Calculated properties

| Crystal | Space group | Method | Remark | Result | lab value |
|---|---|---|---|---|---|
| tetragonal AgHg$_2$InTe$_4$ | No. 121 | HSE06 | - | calculated minimum vertical gap between the valence and conduction bands 0.48 eV | - |
| Ba2MgP2 | Ibam | PBE | - | magnetic moment 0.00 μB/atom | - |
| monoclinic Ba$_2$CuPdO$_4$ | No. 11 | r2SCAN | - | calculated bandgap 0.31 eV | - |
| rhombohedral P$_2$NCl$_7$ | No. 148 | r2SCAN+D4 | - | magnetic moment 0.00 μB/atom | - |
| orthorhombic CsTaSe$_3$ | No. 36 | r2SCAN+rVV10 | - | magnetic moment 0.00 μB/atom | - |
| orthorhombic Ag$_2$GeS$_3$ | No. 36 | PBE | - | calculated density 4.63 g/cc; E$_{compound}$ − E$_{competing}$ phases -13 meV atom⁻¹; cohesive energy per atom 3.22 eV/atom | density = 4.82 g/cm³ (orthorhombic, experimental) |
| tetragonal Na$_4$Li$_6$Cr$_5$F$_{24}$ | No. 81 | r2SCAN+U | - | ΔE$_f$ -3.08 eV/atom | - |
| monoclinic LiV$_2$F$_7$ | No. 15 | r2SCAN+U | the magnetic order is undecided | magnetic moment 0.40 μB/atom | - |
| tetragonal KSrIr$_4$Si$_4$ | No. 123 | r2SCAN | - | ΔE$_f$ -0.76 eV/atom | - |
| NaPd2CuZn2 | Cmmm | r2SCAN | - | magnetic moment 0.00 μB/atom | - |
| orthorhombic ZrIBr | No. 51 | r2SCAN+D4 | - | average volume per atom 28.6 Å³ per atom | - |
| tetragonal MgHf$_3$Re$_2$ | No. 123 | r2SCAN | - | shear elastic modulus 67 GPa; modulus of elasticity 168 GPa | - |
| tetragonal V$_2$ReO$_6$ | No. 136 | r2SCAN | - | current spin polarization along the optimal direction 0.0 %; maximum altermagnetic splitting ΔE$_{max}$ 0.00 eV; average altermagnetic spin splitting 0.000 eV; altermagnetic (AM) stabilisation energy ΔE = min(E$_{non}$-AM) − min(E$_{AM}$) -35.1 meV per magnetic atom | - |
| monoclinic Cs$_2$BeSiO$_4$ | No. 5 | HSE06 | - | bulk modulus K at the HSE06 level 36 GPa; HSE06 shear modulus G 14 GPa; modulus of elasticity (HSE06) 38 GPa | - |
| monoclinic PbAlF$_5$ | No. 12 | r2SCAN+rVV10 | - | calculated bandgap 5.75 eV | - |
| MnCo3N | P4/mmm | r2SCAN | - | maximum magnetic moment on an individual atom 3.00 μB; μ$_{0M}$ 1.84 T; magnitude of the spin polarisation P at the Fermi energy 63 %; energy of the lowest non-ferromagnetic order relative to the ferromagnetic state 105 meV per magnetic atom | - |